Computed values

iron gallium selenide FeGa<sub>2</sub>Se<sub>4</sub> in I-42m, No. 121; PET-OMat-S (machine-learned potential); volume 24.9 Å³/atom
Hf2Cr3Si in P63/mmc; GGA-PBE; magnetic moment per atom 0.00 μB/atom
ZnSnO3 in C2/m; GGA-PBE (remark: doubtful: it includes the strain energy of another functional's geometry); E<sub>f</sub> -1.40 eV/atom
ScGe<sub>2</sub>SbTe<sub>5</sub> in P3m1, No. 156; rev-vdW-DF2; volume 29.2 Å³/atom
Cu2InGaO4 in P-3m1, +2.4% biaxial strain in the (0001) plane, other dimensions held; GGA-PBE; half-trace of the in-plane stress tensor (compression negative) 5.450 GPa
As2Te3, sheet, -1.5% uniaxial strain along a shortest lattice vector; HSE06 hybrid DFT; computed band gap E<sub>g</sub> 1.09 eV
Be<sub>3</sub>HgS<sub>2</sub>Se<sub>2</sub> in R3m, No. 160; GGA-PBE; electron effective mass m* 0.22 m_e
CuI in R3m; PBE+D3(BJ); lattice parameter a 4.208 Å; lattice parameter c 41.49 Å; mass per unit volume 5.963 g/cm3; mean nearest-neighbor separation 2.579 Å; minimum distance from Cu to any other atom 2.574 Å [experiment: CuI (phase not stated): density = 5.67 g/cm³ (cubic crystals)]
magnesium zinc sulfide MgZn<sub>4</sub>S<sub>5</sub> in R3m, No. 160; GGA-PBE; lowest ω<sub>opt</sub>(Γ) (< 0 if imaginary) 43.87 cm^-1; one-third of the trace of the high-frequency dielectric tensor 5.511; direction-averaged n(0) 2.348; refractive index difference n<sub>e</sub> − n<sub>o</sub> -0.019
K<sub>2</sub>BrI in P4/mmm, No. 123, shear strain of +2.25% between the [100] and [001] directions; HSE06@PBE; computed band gap E<sub>g</sub> 3.99 eV
MoSiC2 in P-4m2; MACE-MPA-0 (machine-learned potential); bulk modulus 154 GPa
InSb in P-6m2; GGA-PBE; density of states within about 0.2 eV of the Fermi energy 0.506 states/eV per atom